Simulation summary

## Si$_2$CN$_4$ (Aea2), Sr incorporated on the Si sublattice, μ_Sr = -3.89 eV and μ_Si = -2.98 eV, referenced to the elements
r2SCAN with HSE06 band edges results
remark: the host itself is unstable; the chemical potentials are unsure; not converged with the cell's size; not checked against measurements
formation energy with Fermi level at valence band top (charge -2): 8.88 eV
formation energy with Fermi level in mid gap: 3.11 eV